Computed values

Calculations on Al on In's site in bixbyite In2O3 in Ia-3 (charge +1, spin 1/2, on the In site with 6 O at a mean 2.19 Å, about C2 symmetry, nucleus: In with 6 O at 2.12 to 2.24 Å, 5.1 Å from the atom with the most spin, mean of 2 alike) with PBEsol on HSE06 geometries (remark: the isotropic part lacks core polarization) yield an isotropic part of the ¹¹⁵In hyperfine interaction of -8.03 MHz and an anisotropic ¹¹⁵In hyperfine interaction constant b (A∥ = a + 2b) of 0.53 MHz.